DFT results

Compound & Method & Heat of formation [eV atom⁻¹] \\
\hline
H-phase Ti$_{2}$CS & DFT-r2SCAN & -1.4 \\